Computed values

| Crystal | Case | Method | Remark | C_Q(¹⁷O) [MHz] | EFG asymmetry parameter η |
|---|---|---|---|---|---|
| amorphous InGaZnO4 of low density (5.24 g/cm³) | O atom (bonded to 2 In, 1 Ga and 1 Zn; 3.38 Å from the defect) at an O vacancy holding one H (charge +1; as H on metal; the missing O was bonded to 1 Ga and 2 Zn; nearest metals Ga at 1.6 Å, Zn at 2.0 Å, Zn at 2.1 Å, Zn at 3.4 Å and Ga at 3.6 Å) | DFT (r2SCAN) | such values missed their lab check; a learned potential made the glass; the sign means little, as η is near 1 | 2.07 | 0.92 |